Crystal  System  Functional  Wiberg bond order from V to the ligand's O  Wiberg bond order from V to oxo  Wiberg bond order from V to hydroxide
water-solvated [VO(H3SiO4)(OH)2] complex  tetrahedral, singlet, ligand bound by 1 O, protonated at O ×3; ligand, in any protonation state: silicate  ωB97M-V/SMD//B3LYP-D4 with no outer waters  0.84  2.01  0.97